{"compound": "reaction Rh(CH2CHCH2)(CO)2* → Rh(CO)2* + CH2CHCH2* on Si-terminated MnP-type RhSi(011) (axes b < a < c) precovered with 7.6 I per nm²", "system": "cell cross-section 1.58 nm^2", "method": "harmonic transition-state theory on RPBE//rev-vdW-DF2", "remark": "an adsorbed state may be short-lived; the surface itself rearranges; the layer rearranges into a higher form than its reference, and a lower one may exist; only an estimate, as no saddle converged; may be too fast, as any rise to the separated fragments isn't counted; the reactant is unbound in this method, so this means little", "log10(k_1/s⁻¹), forward step, T = 200 °C": -33.8, "log10(k_1/s⁻¹), forward step, T = 300 °C": -26.2, "log10(k_1/s⁻¹), forward step, T = 400 °C": -20.8}
{"compound": "β-Mo₂N(001) surface reaction Mo(NH₂)Br₄(ad) + H(ad) → Mo(NH₂)Br₃(ad) + HBr(ad) (Mo/N termination)", "method": "harmonic transition-state theory on rev-vdW-DF2", "remark": "this method missed its lab check on barriers; the path's real top is probably higher; only an estimate, as no saddle converged", "log10(k_f/s⁻¹) at 200 °C, per site at unit coverages": -10.9, "log10(k_f/s⁻¹) at 300 °C, per site at unit coverages": -6.5, "log10(k_f/s⁻¹) at 400 °C, per site at unit coverages": -3.4, "log10 k_b (s⁻¹ per site, unit coverages) at 300 °C": 4.2}
{"compound": "*CH₃CO → *CH₃C + *O over Ir(100)", "method": "harmonic transition-state theory on r²SCAN+rVV10//rev-vdW-DF2", "remark": "the same calculation in rev-vdW-DF2 missed its lab check on barriers", "log10(k_1/s⁻¹), forward step, T = 200 °C": 7.0, "log10(k_1/s⁻¹), forward step, T = 300 °C": 8.0, "log10(k_1/s⁻¹), forward step, T = 400 °C": 8.8, "log10 k_b (s⁻¹ per site, unit coverages) at 300 °C": 5.5}
{"compound": "CH₂CH(CH)O* dissociation into CH₂CHO* and CH* on Pt(111)", "method": "harmonic transition-state theory on RPBE//rev-vdW-DF2", "log10(k_1/s⁻¹), forward step, T = 200 °C": 8.0, "log10(k_1/s⁻¹), forward step, T = 300 °C": 9.0, "log10(k_1/s⁻¹), forward step, T = 400 °C": 9.7, "log10 k_b (s⁻¹ per site, unit coverages) at 300 °C": -4.9}
{"compound": "the reaction ZrBr4* + AlCl2* → AlBrCl2* + ZrBr3* on Al-terminated D023-ZrAl3(110)", "method": "harmonic transition-state theory on r²SCAN+rVV10//rev-vdW-DF2", "remark": "the same calculation in rev-vdW-DF2 missed its lab check on barriers", "log10(k_f/s⁻¹) at 200 °C, per site at unit coverages": 5.2, "log10(k_f/s⁻¹) at 300 °C, per site at unit coverages": 6.5, "log10(k_f/s⁻¹) at 400 °C, per site at unit coverages": 7.4, "log10 k_b (s⁻¹ per site, unit coverages) at 300 °C": 10.3}
{"compound": "reaction MoH2Cp2* → MoH2(cyclo[CCHCHCHCH])(Cp)* + H* on Mo(321)", "method": "harmonic transition-state theory on RPBE//rev-vdW-DF2", "remark": "an adsorbate's ring lies on the surface, and has nearly left its metal; it probably has a faster way to split", "log10(k_1/s⁻¹), forward step, T = 200 °C": 5.0, "log10(k_1/s⁻¹), forward step, T = 300 °C": 6.2, "log10(k_1/s⁻¹), forward step, T = 400 °C": 7.0, "log10 k_b (s⁻¹ per site, unit coverages) at 300 °C": -2.3}
{"compound": "RhCl(PF₃)₂* dissociation into RhCl(PF₃)* and PF₃* on Rh(100)", "method": "harmonic transition-state theory on RPBE//rev-vdW-DF2", "remark": "a bond is so stretched that an adsorbate may be little more than its pieces; it probably has a faster way to split", "log10(k_1/s⁻¹), forward step, T = 200 °C": 11.2, "log10(k_1/s⁻¹), forward step, T = 300 °C": 11.3, "log10(k_1/s⁻¹), forward step, T = 400 °C": 11.4}
{"compound": "SiIOCH(CH₃)₂* → SiOCH(CH₃)₂* + I* on Si/Ti-terminated Ti₅Si₃(0001)", "method": "harmonic transition-state theory on optB88-vdW//rev-vdW-DF2", "remark": "the same calculation in rev-vdW-DF2 missed its lab check on barriers; the program warned about an electronic state", "log10(k_1/s⁻¹), forward step, T = 200 °C": 3.6, "log10(k_1/s⁻¹), forward step, T = 300 °C": 5.2, "log10(k_1/s⁻¹), forward step, T = 400 °C": 6.3, "log10 k_b (s⁻¹ per site, unit coverages) at 300 °C": -1.7}
{"compound": "surface reaction SiCl₃OH_ads → SiCl₂OH_ads + Cl_ads on tetragonal MoSi₂(110) terminated by both Mo and Si atoms", "method": "harmonic transition-state theory on rev-vdW-DF2", "remark": "this method missed its lab check on barriers", "log10(k_1/s⁻¹), forward step, T = 200 °C": 12.1, "log10(k_1/s⁻¹), forward step, T = 300 °C": 12.2, "log10(k_1/s⁻¹), forward step, T = 400 °C": 12.2, "log10 k_b (s⁻¹ per site, unit coverages) at 300 °C": 8.2, "log10 of the reactive sticking probability at 300 °C": 0.0}
{"compound": "dissociation of adsorbed NbBr₅ into adsorbed NbBr₄ and Br on the Cl-covered, Si-terminated NbSi₂(101̄2) surface (7.8 Cl nm⁻²)", "system": "cell cross-section 1.53 nm^2", "method": "harmonic transition-state theory on optB88-vdW//rev-vdW-DF2", "remark": "the same calculation in rev-vdW-DF2 missed its lab check on clean surfaces' barriers; the surface itself rearranges; an adsorbed state may be short-lived; the layer has a lower arrangement that the search missed; the layer rearranges into a higher form than its reference, and a lower one may exist; may be too fast, as any rise to the separated fragments isn't counted", "log10(k_1/s⁻¹), forward step, T = 200 °C": 6.4, "log10(k_1/s⁻¹), forward step, T = 300 °C": 7.5, "log10(k_1/s⁻¹), forward step, T = 400 °C": 8.3}
{"compound": "ALD surface step Ru(OH)* + H* → Ru* + H₂O* on the Al/Ru-terminated RuAl(110) slab", "method": "harmonic transition-state theory on RPBE//rev-vdW-DF2", "remark": "the saddle is only one stage's, and another may be higher; DFT didn't follow the whole path", "log10(k_f/s⁻¹) at 200 °C, per site at unit coverages": -3.4, "log10(k_f/s⁻¹) at 300 °C, per site at unit coverages": -0.7, "log10(k_f/s⁻¹) at 400 °C, per site at unit coverages": 1.2, "log10 k_b (s⁻¹ per site, unit coverages) at 300 °C": 8.9}
{"compound": "decomposition of SiCl₃N(C(CH₃)(NCH(CH₃)₂))(CH(CH₃)₂)* to iPr-amd* and SiCl₃* on the Ni/Si termination of NiSi(010) (b < a < c axis convention)", "system": "iPr-amd: N,N'-diisopropylacetamidinate", "method": "harmonic transition-state theory on rev-vdW-DF2", "remark": "this method missed its lab check on barriers; a lower, chelated state may have been missed; the path may rise further; only an estimate, as no saddle converged", "log10(k_1/s⁻¹), forward step, T = 200 °C": 1.7, "log10(k_1/s⁻¹), forward step, T = 300 °C": 3.5, "log10(k_1/s⁻¹), forward step, T = 400 °C": 4.8}